Simulation summary

With r2SCAN meta-GGA, we obtain for orthorhombic Ti4MoSi3 in Cmmm (at a pressure of 6 GPa) a longest Si–neighbour distance in the first coordination sphere of 2.990 angstrom and a volumetric change of -3.401 %.

With r2SCAN meta-GGA, we obtain for Fe5Pb in P4/mmm a V/N of 14.3 Å3/atom.

With DFT (PBEsol), we obtain for C10H4F2O2Se in Pnma an average electron effective mass of 2.69 m_0.

Calculations on 4H-SnS2 in P63mc (at a pressure of 6 GPa) with HSE06+D3(BJ) yield a strong-absorption onset (α = 10 μm⁻¹) of 3.112 eV, a R at 589 nm of 24.46 %, a 589 nm refractive index of 2.957, an extinction coefficient at 589 nm of 0.001, a 193 nm refractive index of 3.114 and an extinction coefficient at 193 nm of 1.926. In the lab, SnS2 (P-3m1) at ambient pressure shows a refractive index of 2.85 (at 589 nm, middle principal value).

With DFT (PBEsol), we obtain for tetragonal CoPtCu3Al3 in P4mm (lattice fixed to that of CoPtNi3Al3) a B0 of 213 GPa.

With r2SCAN meta-GGA, we obtain for hexagonal SrIr3Zn2 in P6/mmm a V/N of 17.5 Å3/atom.

With DFT (PBEsol), we obtain for tetragonal BaSrZrTaO6 in P42/mmc a computed band gap of 0.00 eV.

Calculations on monoclinic KRb5Ag2Br4 in C2/m with DFT (PBEsol) yield a computed smallest direct gap of 1.971 eV.

With MACE-MPA-0 (machine-learned potential), we obtain for rhombohedral Ba4O3 in R-3m (at a pressure of 4 GPa) a V/N of 24.8 Å3/atom.

With SCAN+rVV10, we obtain for BaAgGa3 in I4mm a V/N of 22.5 Å3/atom.

Calculations on trigonal Ni2Au in P-3m1 with r2SCAN meta-GGA yield a B0 of 179 GPa.

Calculations on triclinic Pd2Pt13 in P-1 with PET-OMat-S (machine-learned potential) yield a frequency of the lowest Γ-point optical mode (negative values denote imaginary frequencies) of 70.82 cm-1.

With r2SCAN meta-GGA, we obtain for Au5Cu3 in I4mm a D_calc of 15.88 g/cm^3, an avg. NN distance rNN of 2.675 angstrom, a lattice parameter a of 4.008 angstrom and a c-axis lattice parameter of 15.30 angstrom.

Calculations on rhombohedral HgMgS2 in R3m with r2SCAN meta-GGA yield a V/N of 24.3 Å3/atom.

With r2SCAN meta-GGA, we obtain for trigonal InBP2 in P3m1 (ε_biax = +1.5% in the (0001) plane, all other strains zero) an avg. NN distance rNN of 2.182 angstrom, a distance from phosphorus to the closest atom in its first coordination shell of 1.959 angstrom and a longest P–neighbour distance in the first coordination sphere of 2.486 angstrom.

Calculations on monoclinic Pb2Mg6Se7S in Cm with HSE06 hybrid DFT yield a D_calc of 5.304 g/cm^3, an avg. NN distance rNN of 2.735 angstrom, a lattice parameter a of 13.81 angstrom, a lattice constant b of 7.952 angstrom, a c-axis lattice parameter of 8.019 angstrom and an angle between the a and c axes of the conventional cell of 125.5 deg.